cubic Rb4ClBr3 (Pm-3m), uniaxial strain ∥ [110]: -1.2% by PBEsol+D3(BJ) -> ΔE vs. the undeformed cell 0.209 meV/atom, longitudinal stress in uniaxial tension (+) or compression (−) -0.151 GPa
Rb2HgGeSe4 (I-42m) by PBEsol -> lowest optical phonon frequency at Γ (imaginary shown as negative) 36.28 cm^-1
orthorhombic VW (Cmmm) by PBEsol+DMFT -> max. long-lived d moment (PM state) 0.211 Bohr magnetons, max. instantaneous d moment 1.841 Bohr magnetons, quasiparticle mass enhancement 1.199
tetragonal TiAgAl2 (P4mm) by PET-OMat-S (machine-learned potential) -> bulk modulus K 101 GPa
tetragonal BaScSb (P4/nmm) by PBEsol -> bulk modulus K 25 GPa
trigonal Cu3PtNi2 (P3m1) by PBEsol -> density of states within about 0.2 eV of the Fermi energy 0.934 states/eV per atom, electron spin polarization in an energy window around EF -54.87 %, G_VRH 82.59 GPa, Young's modulus (Voigt–Reuss–Hill average) 218.5 GPa, C11 361.7 GPa, C12 146.1 GPa
trigonal Fe7Al2 (P-3m1), +1.2% biaxial strain parallel to (0001) by r2SCAN+rVV10 -> calculated band gap Eg 0.00 eV
rhombohedral MgSnS2 (R-3m), under an applied pressure of 2 GPa by PBEsol -> volume 20.1 Å3/atom
tetragonal Y2ZrC3 (I4/mmm) by HSE06 (remark: without LO-TO splitting) -> maximum zone-center phonon frequency (no LO-TO splitting) 532 cm^-1
tetragonal K5PS (P4/mmm) by r2SCAN -> E_form -0.71 eV atom⁻¹
monoclinic PbHg2ZnSe4 (Pm) by BEEF-vdW (remark: doubtful: the gap is so narrow that the bands may be inverted) -> average electron effective mass 0.25 m0
trigonal Ca2RuZn6 (P-3m1) by SevenNet-l3i5 (machine-learned potential) -> bulk modulus K 59 GPa